When Ti5Pt (C2/m) is calculated with PBEsol, the electronic density of states near the Fermi level (within about 0.2 eV) is 1.455 states/eV per atom, the modulus of rigidity (Hill average) is 55.40 GPa, the polycrystalline Young's modulus (Hill) is 147.0 GPa, the Hill-averaged Poisson ratio is 0.327, the polycrystalline longitudinal sound velocity is 5.337 km/s and the isotropic aggregate V_S is 2.706 km/s. We ran PBEsol on Ta2Mn4FeIr (Pm) (remark: not the ground state) and found that its electronic density of states near the Fermi level (within about 0.2 eV) is 1.156 states/eV per atom, its spin polarization ratio near the Fermi energy is -0.37 % and its maximum local spin moment is 1.369 μ_B. When Fe2Pt (C2/m) (at 6 GPa) is calculated with r2SCAN, the electronic density of states near the Fermi level (within about 0.2 eV) is 0.623 states/eV per atom, the spin polarization ratio near the Fermi energy is -55.65 % and the maximum local spin moment is 3.023 μ_B. When NbRu3 (I4/mmm) is calculated with MS1, the electronic density of states near the Fermi level (within about 0.2 eV) is 0.992 states/eV per atom and the mean Fermi velocity ⟨v_F⟩ is 4.674 10⁵ m/s. We ran BEEF-vdW on Au4Si (I4/m) and found that its electronic density of states near the Fermi level (within about 0.2 eV) is 0.325 states/eV per atom. We ran r2SCAN on Ti5Si (Cmmm) and found that its electronic density of states near the Fermi level (within about 0.2 eV) is 0.980 states/eV per atom. When ZrFeSb (P6_3mc) is calculated with HSE06, the electronic density of states near the Fermi level (within about 0.2 eV) is 0.305 states/eV per atom, the spin polarization ratio near the Fermi energy is -21.78 % and the maximum local spin moment is 2.475 μ_B. We ran r2SCAN on Ni3Co7 (C2/m) (on the lattice of Ni3Cu7) and found that its electronic density of states near the Fermi level (within about 0.2 eV) is 0.853 states/eV per atom, its spin polarization ratio near the Fermi energy is -67.25 % and its maximum local spin moment is 1.985 μ_B. When Ba2CaNbSe6 (C2/m) is calculated with HSE06, the electronic density of states near the Fermi level (within about 0.2 eV) is 0.215 states/eV per atom. When Ag2Cu3CoSn2 (Pm) (at 8 GPa) is calculated with MS1, the electronic density of states near the Fermi level (within about 0.2 eV) is 0.445 states/eV per atom. When manganese aluminum (MnAl) (Pm-3m) (+0.5% biaxial strain in the (110) plane) is calculated with PBEsol, the electronic density of states near the Fermi level (within about 0.2 eV) is 1.041 states/eV per atom, the mean Fermi velocity ⟨v_F⟩ is 2.617 10⁵ m/s, the spin polarization ratio near the Fermi energy is -81.73 %, the maximum local spin moment is 1.826 μ_B, the ΔE vs. the undeformed cell is 0.560 meV atom⁻¹ and the average in-plane stress (tensile positive) is 1.442 GPa. When unstrained MnAl (τ, P4/mmm) is measured, the ordered moment is 1.94 μB (for Mn). When TiW2Ge2 (P4/mbm) (on the lattice of TiTa2Ge2) is calculated with r2SCAN, the electronic density of states near the Fermi level (within about 0.2 eV) is 0.662 states/eV per atom. We ran optB88-vdW on NbZn2Sn (P4/mmm) and found that its electronic density of states near the Fermi level (within about 0.2 eV) is 0.645 states/eV per atom and its mean Fermi velocity ⟨v_F⟩ is 4.643 10⁵ m/s. We ran r2SCAN on BeHgCuSe3 (Imm2) and found that its electronic density of states near the Fermi level (within about 0.2 eV) is 0.368 states/eV per atom. We ran HISS on PrNiSi (I41md) and found that its electronic density of states near the Fermi level (within about 0.2 eV) is 0.477 states/eV per atom, its spin polarization ratio near the Fermi energy is -2.06 % and its maximum local spin moment is 2.006 μ_B. We ran HSE06 on Ba2CaNbS6 (C2/m) (at 2 GPa) and found that its electronic density of states near the Fermi level (within about 0.2 eV) is 0.315 states/eV per atom. We ran MS0 on Pt3Ni3GeSi2 (I-4m2) (at 8 GPa) and found that its electronic density of states near the Fermi level (within about 0.2 eV) is 0.303 states/eV per atom. When NbV4Rh (F-43m) (-1.5% uniaxial strain along [001]) is calculated with LDA, the electronic density of states near the Fermi level (within about 0.2 eV) is 1.230 states/eV per atom, the ΔE vs. the undeformed cell is 1.752 meV atom⁻¹ and the uniaxial stress σ (positive in tension) is -2.743 GPa. We ran v2-sregTM on Co3Pd (P6_3/mmc) (spins alternating (0001) planes) and found that its electronic density of states near the Fermi level (within about 0.2 eV) is 1.887 states/eV per atom and its maximum local spin moment is 1.624 μ_B. When W2N3 (P63/mmc) (+2.4% uniaxial strain along [0001]) is calculated with HSE06+D3(BJ), the electronic density of states near the Fermi level (within about 0.2 eV) is 0.275 states/eV per atom, the ΔE vs. the undeformed cell is 2.621 meV atom⁻¹ and the uniaxial stress σ (positive in tension) is 2.794 GPa. We ran WC on Fe7Ge (Fm-3m) and found that its electronic density of states near the Fermi level (within about 0.2 eV) is 0.951 states/eV per atom, its spin polarization ratio near the Fermi energy is -48.95 % and its maximum local spin moment is 2.465 μ_B. When YPd2Al (P6_3/mmc) (+2% biaxial strain in the (0001) plane, other dimensions held) is calculated with r2SCAN+D3(BJ), the electronic density of states near the Fermi level (within about 0.2 eV) is 0.548 states/eV per atom, the ΔE vs. the undeformed cell is 12.20 meV atom⁻¹ and the average in-plane stress (tensile positive) is 5.135 GPa. We ran r2SCAN+SOC on TiMo6 (Fmmm) and found that its electronic density of states near the Fermi level (within about 0.2 eV) is 0.669 states/eV per atom. We ran r2SCAN on La4CoBiSb (Amm2) (+3% uniaxial strain along [100]) and found that its electronic density of states near the Fermi level (within about 0.2 eV) is 0.671 states/eV per atom, its ΔE vs. the undeformed cell is 8.018 meV atom⁻¹ and its uniaxial stress σ (positive in tension) is 2.640 GPa. When Pt6GeSi2 (Fmmm) (+1.6% biaxial strain in the (001) plane) is calculated with LDA, the electronic density of states near the Fermi level (within about 0.2 eV) is 0.266 states/eV per atom. We ran HSE06 on Cr4WC4N (R-3m) and found that its electronic density of states near the Fermi level (within about 0.2 eV) is 0.308 states/eV per atom, its spin polarization ratio near the Fermi energy is 78.36 % and its maximum local spin moment is 2.554 μ_B. We ran HSE06 on ZrCu4Cd (F-43m) and found that its electronic density of states near the Fermi level (within about 0.2 eV) is 0.142 states/eV per atom, its modulus of rigidity (Hill average) is 63.05 GPa, its polycrystalline Young's modulus (Hill) is 161.8 GPa, its second-order elastic constant C11 is 194.2 GPa, its second-order elastic constant C12 is 89.78 GPa and its second-order elastic constant C44 is 71.54 GPa. We ran PBEsol on ScTi4Ga5 (P4/mmm) (remark: doubtful) and found that its electronic density of states near the Fermi level (within about 0.2 eV) is 0.736 states/eV per atom. When HfVSeTe3 (Pm) is calculated with r2SCAN+SOC, the electronic density of states near the Fermi level (within about 0.2 eV) is 0.358 states/eV per atom, the maximum local spin moment is 1.783 μ_B and the largest orbital moment magnitude on any atom is 0.009 μ_B. When Zr2ScNi3 (Immm) is calculated with PBEsol (remark: doubtful: the average over energy may be far from the value at the Fermi level itself, and can even change the other way), the electronic density of states near the Fermi level (within about 0.2 eV) is 0.779 states/eV per atom. When CaPt2ZnGa (P4/nmm) is calculated with LDA, the electronic density of states near the Fermi level (within about 0.2 eV) is 0.373 states/eV per atom. We ran PBEsol on CoIr2Ge4 (C2/m) and found that its electronic density of states near the Fermi level (within about 0.2 eV) is 0.387 states/eV per atom, its spin polarization ratio near the Fermi energy is -8.31 % and its maximum local spin moment is 0.415 μ_B.